First-principles data

LiVOsPb in F-43m | PBEsol | bulk modulus B0 162 GPa
BaSr3Pd in Pm-3m | LDA | Poisson's ratio νH in the Hill approximation 0.280 | longitudinal wave velocity of the polycrystalline aggregate 3.095 km s⁻¹ | vt (polycrystal) 1.711 km s⁻¹ | Debye temperature ΘD from the average sound velocity 163.6 K